Crystal  Case  Method  In–C distance to the 4 nearest C neighbors [Å]  Spring constant along the In–C axis for each of the 4 nearest C atoms [eV/Å²]
3C-SiC  In_Si, defect charge of -1  DFT-r2SCAN  2.12  10.5